DFT results

We ran vdW-DF3-opt1 on Cu1 Mg1 Y1 Zn1 (space group F-43m) and found that its ΔHf is -0.30 eV atom⁻¹.

When Be1 Cd1 Se4 Zn2 (space group R3m) is calculated with r2SCAN+D3(BJ)-ATM+SOC, the ΔHf is -0.77 eV atom⁻¹.

When CaAl2Te4 (space group I422) is calculated with TPSS (remark: doubtful: it includes the strain energy of another functional's geometry), the ΔHf is -0.81 eV atom⁻¹.

When Ba1 Pb1 Te2 (space group R3m) is calculated with DFT-r2SCAN, the ΔHf is -1.24 eV atom⁻¹.

We ran DFT-HSE06 on ordered Sc0.625Ga0.375N (space group P4mm) and found that its ΔHf is -1.30 eV atom⁻¹.

When C3 Nb4 V2 (space group P-3m1) is calculated with DFT-HSE06, the ΔHf is -0.60 eV atom⁻¹.

When Mg2AsH (space group R-3m) is calculated with RPA@r2SCAN, the ΔHf is -0.27 eV atom⁻¹.

We ran SevenNet-l3i5 (machine-learned potential) on Hf2 Ni1 W1 (space group P4/mmm) and found that its ΔHf is -0.25 eV atom⁻¹.